First-principles data

The reaction Hf-O-H* + Hf(NMe2)4 → Hf-O-Hf(NMe2)3* + HNMe2 (next cycle's ligand exchange; following O-H* + HfCl4 → O-HfCl3* + HCl and then O-HfCl3* + H2O → O-HfCl2(OH)* + HCl and then O-HfCl2(OH)* + H2O → O-HfCl(OH)2* + HCl and then O-HfCl(OH)2* + H2O → O-Hf(OH)3* + HCl; the grafted Hf is bonded to one O and one OH of the surface) on silanol-terminated SiO2(101) in the α-cristobalite structure, α_OH = 4.9 OH/nm² (single silanols only) (1.63 nm² cell) was studied in RPBE//r²SCAN+rVV10 (remark: r2SCAN+rVV10 missed its lab check on barriers; a lower path may exist; other bonds change too), where its activation barrier (from the adsorbed state) equals 0.10 eV, its transition-state energy (relative to the separated reactants) equals 0.17 eV, its reverse barrier (from the adsorbed products) equals 1.02 eV and its overall barrier (largest rise from any state to a later one, desorption included) equals 0.36 eV.